Calculated properties

Q: What does rev-vdW-DF2 give for Br$_{4}$Na$_{2}$Pt (space group P4/mmm, #123)?
A: The average volume per atom is 28 Å³ per atom.

Q: What does phonons alone in PBEsol, at 300 K give for MgN$_{2}$Ni$_{6}$Zn (space group Fm$\bar{3}$m, #225)?
A: The electron MFP at 300 K is 3.4 nm.

Task: estimate the r²SCAN with spin-orbit coupling result for Pb$_{3}$RhSr (space group I4mm, #107).
Answer: Fermi-surface-averaged spin splitting in r²SCAN 142 meV

Task: estimate the DFT (r2SCAN) result for Ca2RhH6 (space group I4/mmm).
Answer: mass density 3.59 g cm⁻³, atomisation energy per atom 3.26 eV per atom and D(E$_{F}$) 0.069 per eV per atom

Task: estimate the DFT (r2SCAN) result for Sr$_{2}$Te$_{4}$Th (space group Cmmm, #65).
Answer: average volume per atom 42 Å³ per atom

Task: estimate the hybrid DFT (HSE06) result for Bi$_{2}$CdO$_{6}$Pd (space group R3, #146).
Answer: calculated electronic band gap 1.7 eV

Task: estimate the phonons alone in PBEsol, at 300 K result for C$_{2}$NZr$_{3}$ (space group I4/mmm, #139).
Answer: electron MFP at 300 K 10.1 nm

Q: What does DFT (r2SCAN) give for LiSnP (space group P4/nmm)?
A: The average volume per atom is 19 Å³ per atom.

Q: What does DFT (r2SCAN) give for BiPaO4 (space group I41/amd)?
A: The high-frequency relative permittivity is 6.40, the lowest zone-center optical phonon frequency is 74 cm-1 and the frequency of the highest optical mode at the Γ point (LO–TO splitting included) is 633 cm-1.

Q: What does r²SCAN+rVV10 give for PdTe (space group R3m)?
A: The net magnetic moment μ is 0.0 μ_B/atom.

Task: estimate the r²SCAN+rVV10 result for Ba$_{3}$N$_{4}$ (space group Immm, #71).
Answer: photon-energy span of the optically clear window above the lowest-lying plasmon mode 0.00 eV, spectral width of the hyperbolic region 0.22 eV, chroma 25, CIELAB L* 56, CIELAB a* -3 and colour coordinate b* 25

Task: estimate the DFT (r2SCAN) result for H$_{3}$MgNi (space group Pm$\bar{3}$m, #221).
Answer: net magnetic moment μ 0.0 μ_B/atom

Task: estimate the r²SCAN+rVV10 result for BiLiSe$_{3}$Sr (space group Imm2, #44) (remark: without LO-TO splitting).
Answer: ω$_{max}$(Γ) 211 cm-1

Q: What does r²SCAN+rVV10 give for BiTe2O5Cl (space group P4/mmm)?
A: The mass density is 7.40 g cm⁻³, the signed distance to the hull of all other phases (positive above) is 145 meV per atom and the atomisation energy per atom is 3.67 eV per atom.

Q: What does DFT (r2SCAN) give for Cl$_{2}$HIn (space group Immm, #71)?
A: The average volume per atom is 22 Å³ per atom.

Task: estimate the DFT (r2SCAN) result for Al$_{3}$Zn (space group Pm$\bar{3}$m, #221).
Answer: mass density 3.87 g cm⁻³, signed distance to the hull of all other phases (positive above) 41 meV per atom, atomisation energy per atom 3.02 eV per atom and D(E$_{F}$) 0.35 per eV per atom

Task: estimate the Boltzmann equation in r²SCAN result for AuBiO$_{3}$ (space group Pnma, #62) (temperature: 300).
Answer: average κ$_{L}$ at 300 K (BTE, r2SCAN) 4.69 W/mK

Task: estimate the DFT (r2SCAN) result for YCrS3 (space group Pnma).
Answer: maximum eigenvalue of the hole effective-mass tensor 2.26 m_e, VB1–VB2 splitting at the VBM 0.31 eV, smallest splitting between the lowest and next conduction bands near the conduction band minimum 0.37 eV, minimum splitting between the top two valence bands near the VBM 0.04 eV, absolute CBM offset between spin channels 0.00 eV and splitting between the spin-up and spin-down valence band maxima 0.00 eV

Q: What does hybrid DFT (HSE06) give for dithallium carbonate (space group C2/m, #12)?
A: The calculated electronic band gap is 4.3 eV.

Q: What does hybrid DFT (HSE06) give for PtRb$_{2}$Se$_{2}$ (space group Immm, #71)?
A: The calculated lowest direct bandgap is 2.68 eV.

Q: What does r²SCAN+rVV10 with independent particles and HSE06's gap give for CuNaSe (space group P6$_{3}$/mmc, #194)?
A: The independent-particle electronic dielectric constant is 6.70, the spread in the absorption edge across light polarizations is 2.66 eV, the maximum theoretical power conversion efficiency (PCE) of a solar absorber layer 500 nm thick is 32.7 % and the absorption coefficient at 589 nm is 7.11 per μm.

Task: estimate the DFT (PBE) result for CaIr$_{2}$Si$_{2}$ (space group I4/mmm, #139).
Answer: mass density 9.43 g cm⁻³, signed distance to the hull of all other phases (positive above) -109 meV per atom, atomisation energy per atom 6.07 eV per atom and D(E$_{F}$) 0.28 per eV per atom

Q: What does DFT (r2SCAN) give for BaZn2Al2 (space group P4/nmm)?
A: The flat-surface absorptance averaged over the solar spectrum is 39 %, the −Re(ε)/Im(ε) at a wavelength of 532 nm is 0.21, the reflectance R at λ = 532 nm is 54 % and the light transmittance τ$_{v}$ of a layer of thickness 10 nm under daylight illumination is 24 %.

Q: What does DFT (r2SCAN) give for B$_{5}$Os$_{3}$Pr$_{2}$ (space group C2, #5)?
A: The average volume per atom is 14 Å³ per atom.

Q: What does hybrid DFT (HSE06) give for MgS$_{2}$ (space group Ibam, #72)?
A: The calculated lowest direct bandgap is 3.49 eV.

Task: estimate the perturbation theory (r²SCAN) result for ClSTl$_{3}$ (space group C2/m, #12).
Answer: electronic contribution to the dielectric constant as entered in AMSET 8.2

Task: estimate the DFT (r2SCAN) result for CsTe$_{3}$YZn (space group Cmcm, #63).
Answer: mass density 5.02 g cm⁻³, signed distance to the hull of all other phases (positive above) -22 meV per atom and atomisation energy per atom 3.50 eV per atom
When it is measured, the density is 5.229 g/cm³ (orthorhombic, 153 K, X-ray density).

Q: What does DFT (r2SCAN) give for AsP (space group Cmc2$_{1}$, #36)?
A: The electron DOS mass is 0.75 m_e, the minimum directional electron effective mass is 0.21 m_e, the largest principal value of the conduction-band effective mass tensor is 1.64 m_e, the interband spacing to the next-higher band at the electron band edge is 2.15 eV, the density of states effective mass of holes m$_{dh}$ is 0.65 m_e and the m$_{h}$* along the lightest direction is 0.20 m_e.

Task: estimate the DFT (r2SCAN) result for IrO$_{4}$Rh (space group Cmmm, #65).
Answer: spectral width of the hyperbolic region 0.00 eV, chroma 13, CIELAB L* 54, CIELAB a* 8, colour coordinate b* -10 and minimum plasma energy over polarizations 2.98 eV

Q: What does DFT (r2SCAN) give for MgNaO$_{4}$V (space group Cmcm, #63) (remark: without LO-TO splitting)?
A: The ω$_{max}$(Γ) is 943 cm-1.

Q: What does r²SCAN+rVV10 give for tetragonal Ba$_{2}$Cu$_{3}$O$_{6}$Y (space group P4/mmm, #123)?
A: The calculated lowest direct bandgap is 0.67 eV.

Q: What does r²SCAN+rVV10 give for F$_{6}$H$_{3}$N (space group P1, #1)?
A: The mass density is 1.95 g cm⁻³, the signed distance to the hull of all other phases (positive above) is 17 meV per atom and the atomisation energy per atom is 2.93 eV per atom.